Simulation summary

vdW-DF3-opt2 run on Cs4PdPtH4 [Cmmm] finished: computed band-gap energy = 1.2 eV
rVV10 run on CuAgB2O4 [C2] finished: computed band-gap energy = 1.6 eV